{"compound": "In4TeS3", "system": "sheet", "method": "DFT-PBE", "ΔE_mix vs. isostructural 2D InS and 2D InTe [meV per atom]": 6.749}